{"formula": "Fe3GaO4F4", "sg": "P1", "xc": "r2SCAN+U", "shear modulus [GPa]": 54, "Young's modulus [GPa]": 144}
{"formula": "Na₄MgWO₆", "sg": "No. 5", "xc": "r2SCAN+rVV10", "volume [Å³/atom]": 11.1}
{"formula": "Al₂C₃N₆", "sg": "No. 167", "xc": "a learned potential, on a structure that the potential relaxed and DFT didn't", "volume by a learned potential, on a structure that it relaxed and DFT didn't [Å³ per atom]": 10.49, "formation energy by a learned potential, on a structure that it relaxed and DFT didn't [eV per atom]": -0.451, "energy above rivals by a learned potential, on a structure that it relaxed and DFT didn't [meV per atom]": 158}
{"formula": "Cr₂GeO₅", "sg": "No. 141", "xc": "r2SCAN+U", "net magnetic moment [μB/atom]": 0.00}